Simulation summary

formula	symmetry	system	functional	remark	ΔH$_{f}$ [eV/atom]	experiment
Co3Ru2PtSi3	Amm2	-	WC	doubtful: it includes the strain energy of another functional's geometry	-0.3	-
CdZn$_{4}$O$_{5}$	Cm, monoclinic	-	PBEsol	-	-1.4	-
MgV$_{2}$O$_{6}$	Fm$\bar{3}$m, cubic	-	PBE	-	-2.1	MgV2O6 (C2/m): formation enthalpy = -2200.5 kJ/mol, or -2.5341 eV/atom (298 K)
La2FeTiO6	P4/mmm	-	PBE	-	-2.8	-
GaAlN$_{2}$	P3m1, trigonal	-	AM05	-	-1.1	-
NbMnPb	P-62m	-	PBEsol	-	0.5	-
HgZnSSe	R3m, rhombohedral	-	LDA	-	-0.5	-
AgIn$_{2}$	I4/mmm, tetragonal	relaxed from Fmmm	PET-OMat-S (machine-learned potential)	-	0.0	-
PbZrO$_{3}$	P4mm, tetragonal	-	SCAN	doubtful: it includes the strain energy of another functional's geometry	-2.8	-
Zr$_{2}$V$_{3}$W$_{4}$Mo	Cmm2, orthorhombic	-	MACE-MPA-0 (machine-learned potential)	-	0.1	-
Cd3SSeTe	Cm	Cm site ordering, fraction of unlike pairs = 57%	PBE	-	-0.6	-
WMoO$_{4}$	P$\bar{6}$m2, hexagonal	-	r²SCAN+rVV10	doubtful: it includes the strain energy of another functional's geometry	-2.1	-
Na$_{3}$CaYSe$_{4}$	P$\bar{4}$3m, cubic	-	PBEsol	-	-1.2	-
PbSrHf$_{2}$O$_{6}$	Pmm2, orthorhombic	-	PBEsol	doubtful: it includes the strain energy of another functional's geometry	-3.1	-
Rb$_{5}$AgTe$_{3}$	P$\bar{6}$2m, hexagonal	-	PBEsol	-	-0.8	-
AlB$_{3}$N$_{3}$Sb	Pmm2, orthorhombic	-	LDA	doubtful: it includes the strain energy of another functional's geometry	-0.3	-
LaFe$_{2}$P$_{2}$	I4/mmm, tetragonal	-	PBE	-	-1.0	-
Ta$_{3}$VO$_{10}$	Amm2, orthorhombic	-	PBE	-	-2.6	-
Mg$_{5}$HgS$_{6}$	P3m1, trigonal	-	r2SCAN	-	-1.4	-
Cd$_{3}$Zn$_{3}$C$_{2}$Se$_{2}$	Cmm2, orthorhombic	-	PBE	-	0.3	-
Pt$_{7}$Si$_{4}$	P$\bar{6}$m2, hexagonal	-	PBE	-	-0.4	-
zinc-blende SiSn	-	-	PBE	-	0.2	-
SnGeSi	Cm, monoclinic	-	PBE	-	0.1	-
Ag$_{5}$CuSn$_{2}$	Pmm2, orthorhombic	-	PBEsol+D3	doubtful: it includes the strain energy of another functional's geometry	0.0	-
CdCl$_{2}$	-	isolated sheet	PBE	-	-1.2	-
PdAu$_{2}$Sn	F$\bar{4}$3m, cubic	-	RPBE	doubtful: it includes the strain energy of another functional's geometry	-0.2	-
YSc$_{3}$Al$_{2}$N$_{6}$	Cm, monoclinic	-	PBE+D2	doubtful: it includes the strain energy of another functional's geometry	-1.6	-
CuAlNI	R3m	-	PBE	-	0.3	-
CoFe	Cmmm, orthorhombic	-	MACE-MPA-0 (machine-learned potential)	-	0.0	-
Sn$_{3}$GeSe$_{8}$	P2/m, monoclinic	-	PBE+D3(BJ)	-	-0.3	-
Ga$_{4}$Se$_{3}$S	P3m1, trigonal	-	PBE+D3	doubtful: it includes the strain energy of another functional's geometry	-0.6	-
Cd$_{6}$S$_{3}$Se$_{2}$Te	P3m1, trigonal	-	PBE	-	-0.6	-